Calculated properties

one-shot HSE06 on r2SCAN+rVV10 orbitals and geometries gives a free-standing HfO<sub>2</sub> slab (parent phase: tetragonal P42/nmc, orientation: (101), cation layers: 6) (indexed on a 3.6 × 3.6 × 5.2 Å cell, bare, doped with 1 Zr for Hf per 45 Å² cell, dopants in the second cation layer) (remark: not checked against measurements; the doped film is only metastable) a solution energy (taking up monoclinic ZrO2 and giving off monoclinic HfO2) of -0.046 eV per Zr.